Calculated properties

B11 TiAu (P4/nmm)
functional: r²SCAN
mean density of states in a window of roughly ±0.4 eV centred on E_F: 0.534 states/eV per atom

Ti6Al2N (Fm-3m), neutral titanium vacancy defect, 36-atom cell
functional: TASK
mean density of states in a window of roughly ±0.4 eV centred on E_F: 0.844 states/eV per atom

TaNbMoRh (F-43m), rhodium-site silver, 1 in 8
functional: r²SCAN+D3(BJ)
mean density of states in a window of roughly ±0.4 eV centred on E_F: 0.804 states/eV per atom

Au2SnBi (P-6m2), Pb substituting for Bi, 1 in 8
functional: r²SCAN+SOC
mean density of states in a window of roughly ±0.4 eV centred on E_F: 0.405 states/eV per atom

HfZr3Co4Ni4In4 (P-43m)
functional: r²SCAN+rVV10
mean density of states in a window of roughly ±0.4 eV centred on E_F: 0.287 states/eV per atom
near-E_F spin polarization: 37.65 %
largest local magnetic moment (spin contribution): 1.589 μ_B

PuO (R-3m)
functional: PBEsol
remark: doubtful
mean density of states in a window of roughly ±0.4 eV centred on E_F: 1.662 states/eV per atom

Y2RuNi (Fm-3m), neutral nickel vacancy defect, 32-atom cell
functional: HSE06
mean density of states in a window of roughly ±0.4 eV centred on E_F: 0.421 states/eV per atom

Sr2Mg2SiGe (P4mm), neutral strontium vacancy defect (next to 4 Ge, 4 Mg and 1 Si), 24-atom cell
functional: AM05
mean density of states in a window of roughly ±0.4 eV centred on E_F: 0.356 states/eV per atom

CuPSe (Pnma)
functional: PBEsol
mean density of states in a window of roughly ±0.4 eV centred on E_F: 0.209 states/eV per atom
Hill-averaged shear modulus G_H: 27.92 GPa
VRH-averaged elastic modulus E: 75.16 GPa
Poisson's ratio (Voigt–Reuss–Hill average): 0.346
longitudinal acoustic velocity (polycrystalline average): 4.835 km/s
transverse wave speed c_T in a polycrystalline solid: 2.346 km/s

Co2AuSn (Pmmm), cobalt-site gallium (site 1 of 2), under +1% of biaxial strain in the (100) plane ({110} on the underlying tetragonal axes), 1 in 16
functional: r²SCAN
remark: doubtful: the cell isn't fully relaxed
mean density of states in a window of roughly ±0.4 eV centred on E_F: 0.625 states/eV per atom
near-E_F spin polarization: -47.07 %
total spin magnetic moment of the cell: 22.28 μ_B
largest local magnetic moment (spin contribution): 1.748 μ_B

FePt3 (P63/mmc), neutral Fe vacancy, 24-atom cell
functional: r²SCAN+rVV10
mean density of states in a window of roughly ±0.4 eV centred on E_F: 0.778 states/eV per atom
near-E_F spin polarization: -1.51 %
total spin magnetic moment of the cell: 24.06 μ_B
largest local magnetic moment (spin contribution): 3.528 μ_B

Mg2La3In (C2/m), indium-site tin, 1 in 4
functional: r²SCAN
mean density of states in a window of roughly ±0.4 eV centred on E_F: 0.879 states/eV per atom

CuAl2-type Cr2B, boron-site fluorine, 1 in 8
functional: BEEF-vdW
mean density of states in a window of roughly ±0.4 eV centred on E_F: 1.022 states/eV per atom

Ta4V2C3 (P3m1), neutral oxygen in an interstitial position, 36-atom cell
functional: r²SCAN
mean density of states in a window of roughly ±0.4 eV centred on E_F: 0.411 states/eV per atom

YIr6Ge3Si (P-6m2), neutral silicon antisite on the germanium site, 33-atom cell
functional: PBEsol
mean density of states in a window of roughly ±0.4 eV centred on E_F: 0.362 states/eV per atom

PuIn3 (Pm-3m), neutral indium antisite on the plutonium site, 32-atom cell
functional: BEEF-vdW
mean density of states in a window of roughly ±0.4 eV centred on E_F: 1.478 states/eV per atom
near-E_F spin polarization: 3.04 %
total spin magnetic moment of the cell: 4.883 μ_B
largest local magnetic moment (spin contribution): 5.541 μ_B

Zn3Al (P4/mmm)
functional: HSE06
mean density of states in a window of roughly ±0.4 eV centred on E_F: 0.282 states/eV per atom

KCuFCl2 (I4/mcm)
functional: PBEsol
mean density of states in a window of roughly ±0.4 eV centred on E_F: 0.251 states/eV per atom

BaCaMn2O5 (P4/mmm), neutral Mn vacancy, 36-atom cell
functional: BEEF-vdW
remark: not the ground state
mean density of states in a window of roughly ±0.4 eV centred on E_F: 0.183 states/eV per atom
near-E_F spin polarization: 88.94 %
total spin magnetic moment of the cell: 25 μ_B
largest local magnetic moment (spin contribution): 3.636 μ_B

Nb6AgHg3 (Amm2)
functional: LDA
mean density of states in a window of roughly ±0.4 eV centred on E_F: 0.639 states/eV per atom

La2BiTe (R-3m)
functional: PBEsol
mean density of states in a window of roughly ±0.4 eV centred on E_F: 0.487 states/eV per atom

Sc2Al3InTe8 (C2/m)
functional: BLYP
mean density of states in a window of roughly ±0.4 eV centred on E_F: 0.392 states/eV per atom

RuCoGaGe (F-43m), gallium-site tin, 1 in 8
functional: r²SCAN+rVV10
mean density of states in a window of roughly ±0.4 eV centred on E_F: 0.529 states/eV per atom

Rh3Al (I4/mmm), aluminum-site lead, 1 in 8
functional: PBEsol
mean density of states in a window of roughly ±0.4 eV centred on E_F: 0.899 states/eV per atom

SrSn4 (C2/c), tin-site lead (11-fold site), 1 in 24
functional: HSE06
mean density of states in a window of roughly ±0.4 eV centred on E_F: 0.411 states/eV per atom

Mo7Ag (P4/mmm), neutral carbon in an interstitial position, 32-atom cell
functional: r²SCAN
mean density of states in a window of roughly ±0.4 eV centred on E_F: 0.743 states/eV per atom

NpCu2Ge2 (I4/mmm)
functional: PBEsol
mean density of states in a window of roughly ±0.4 eV centred on E_F: 1.433 states/eV per atom
near-E_F spin polarization: 82.22 %
largest local magnetic moment (spin contribution): 3.555 μ_B
observed: ordered moment = 1.2 μB (ThCr2Si2 type, for Np)

A15 Ta3Au (Pm-3n)
functional: HSE06
remark: doubtful: the average over energy may be far from the value at the Fermi level itself, and can even change the other way
mean density of states in a window of roughly ±0.4 eV centred on E_F: 0.893 states/eV per atom

Zr2Si (I4/mcm), Al substituting for Zr, 1 in 16
functional: HSE06
mean density of states in a window of roughly ±0.4 eV centred on E_F: 0.439 states/eV per atom

Heusler NbRu2Al, niobium-site zirconium, 1 in 8
functional: PBEsol
mean density of states in a window of roughly ±0.4 eV centred on E_F: 0.279 states/eV per atom

Ba3Au2Zn2P4 (P-3m1), neutral phosphorus antisite on the gold site, 33-atom cell
functional: PBEsol
mean density of states in a window of roughly ±0.4 eV centred on E_F: 0.218 states/eV per atom

ScNiZnAl (Imm2)
functional: r²SCAN+rVV10
mean density of states in a window of roughly ±0.4 eV centred on E_F: 0.428 states/eV per atom